Simulation summary

## free-standing ZrO2 slab (parent phase: tetragonal P42/nmc, orientation: (112), cation layers: 12), bare slab, Miller indices for a 3.6 × 3.6 × 5.2 Å cell
r²SCAN+rVV10 results
remark: not checked against measurements; it may have no barrier to the lower form; only metastable
surface energy (mean of both faces): 1.9 J/m²
energy difference E − Em (m: bulk monoclinic P21/c phase): 427.9 meV per cation
energy relative to the most stable structure found for this film: 28 meV per cation
size of the vacuum-level shift from one face to the other: 0.00 eV

## antipolar Pbca Hf0.5Zr0.5O2 (011) slab in vacuum (8 cation layers), indexed using lattice parameters 10.0, 5.2 and 5.1 Å, alternating planes of hafnium and zirconium, uptake of 3 H2O per 73 Å² cell on each face
r²SCAN+rVV10 results
remark: this method missed its lab check
surface energy (mean of both faces, relative to the crystal and free H2O at 0 K): 0.7 J/m²
ΔE per adsorbed H2O with respect to the clean film (negative when adsorption is favored): -2.088 eV